Formula; Case; Functional; Remark; log₁₀ of the second-order rate constant (cm³ molecule⁻¹ s⁻¹) in the infinite-pressure limit at 100 °C; log₁₀ of the second-order rate constant (cm³ molecule⁻¹ s⁻¹) in the infinite-pressure limit at 200 °C; log₁₀ of the second-order rate constant (cm³ molecule⁻¹ s⁻¹) in the infinite-pressure limit at 300 °C; log₁₀ of the second-order rate constant (cm³ molecule⁻¹ s⁻¹) in the infinite-pressure limit at 400 °C
vapor-phase oxidative addition (OA) step RhH(CO)3 + PH3 → RhH2(PH2)(CO)3; -; transition-state theory with Eckart tunneling on PBE0-D3(BJ)//ωB97X-D3(BJ); "the same calculation in ωB97M-V missed its lab check on rates; may be far slower at low pressure"; -13.9; -13.8; -13.7; -13.7
gas-phase protolysis Rh(CH2CHCHCH2)Cp + PH3 → Rh(CH2CHCHCH2)(PH2) + CpH; -; transition-state theory with Eckart tunneling on PW6B95-D3(BJ)//ωB97X-D3(BJ); the same calculation in ωB97M-V missed its lab check on rates; -32.0; -28.0; -25.4; -23.6
the gas-phase ligand exchange ZnCl2 + SiH2I2 → ZnClI + SiH2ClI; -; transition-state theory with Eckart tunneling on PBE0-D3(BJ)//ωB97X-D3(BJ); not checked against measurements; -18.1; -17.2; -16.6; -16.2
vapor-phase oxidative addition (OA) step Rh(CH2CHCH2)(CO)2 + CH3OH → RhH(CH2CHCH2)(CH3O)(CO)2; -; transition-state theory with Eckart tunneling on PBE0-D3(BJ)//ωB97X-D3(BJ); "the same calculation in ωB97M-V missed its lab check on rates; may be far slower at low pressure"; -38.2; -33.2; -30.0; -27.6
gas-phase ligand exchange between Ta(N(CH3)2)5 and Si2H6 yielding TaH(N(CH3)2)4 and CH3N(CH3)SiH2SiH3; -; transition-state theory with Eckart tunneling on PBE0-D3(BJ)//ωB97X-D3(BJ); not checked against measurements; -20.5; -19.5; -18.8; -18.3
gas-phase formation of MoF4 and HCl from MoClF3 and HF by protonolysis; -; transition-state theory with Eckart tunneling on r²SCAN-D4//ωB97X-D3(BJ); the same calculation in ωB97M-V missed its lab check on rates; -16.8; -16.0; -15.4; -15.0
gas-phase silylation W((CH3)3CN)2(N(CH3)2)2 + Si2H6 → W((CH3)3CN)2(N(CH3)2)(SiH3) + SiH3N(CH3)2; -; transition-state theory with Eckart tunneling on PBE0-D3(BJ)//ωB97X-D3(BJ); not checked against measurements; -27.2; -25.0; -23.5; -22.5
protolytic ligand substitution of Ti(CH3)Cl3(g) with CH3CH(CH3)OH(g) that produces Ti(CH3CH(CH3)O)(CH3)Cl2(g) and releases HCl(g); -; transition-state theory with Eckart tunneling on r²SCAN-D4//ωB97X-D3(BJ); the same calculation in ωB97M-V missed its lab check on rates; -15.6; -15.6; -15.5; -15.5
the gas-phase oxidative addition Ir(acac)(cod) + N2H4 → Ir(acac)(NH2)2(cod); acac: acetylacetonate, cod: 1,5-cyclooctadiene; transition-state theory with Eckart tunneling on PW6B95-D3(BJ)//ωB97X-D3(BJ); "the same calculation in ωB97M-V missed its lab check on rates; spin-contaminated; may be far slower at low pressure"; -39.5; -34.3; -30.8; -28.4
the gas-phase protolysis AlH(CH3)2 + CH3C(O)OH → Al(CH3C(O)O)(CH3)2 + H2; -; transition-state theory with Eckart tunneling on PW6B95-D3(BJ)//ωB97X-D3(BJ); "the same calculation in ωB97M-V missed its lab check on rates; in ωB97M-V at 300 °C it's limited by collisions, so only an upper bound; overstated, as the saddle lies below the reactants"; -9.4; -9.3; -9.3; -9.3
the gas-phase ligand exchange Sn(CH3)4 + SiH2Cl2 → Sn(CH3)3Cl + SiH2ClCH3; -; transition-state theory with Eckart tunneling on r²SCAN-D4//ωB97X-D3(BJ); "not checked against measurements; part of the path wasn't followed, so the barrier may be higher"; -35.8; -31.4; -28.5; -26.4
gas-phase abstraction Nb((CH3)3CN)(N(CH3)2)3 + CH3 → Nb((CH3)3CN)(CH3NCH2)(N(CH3)2)2 + CH4; -; transition-state theory with Eckart tunneling on PW6B95-D3(BJ)//ωB97X-D3(BJ); not checked against measurements; -15.4; -14.9; -14.6; -14.3